First-principles data

According to HSE06 (on a learned potential's structures, which DFT didn't relax again where its forces were small, with any size correction from that potential's own relaxations, and in HSE06's lattice), VMgO2 (R-3m) (ion: O, by: vacancy, directions: 1) has a V_O hopping barrier E_mig for the easiest percolating pathway at the HSE06 level of 3.09 eV.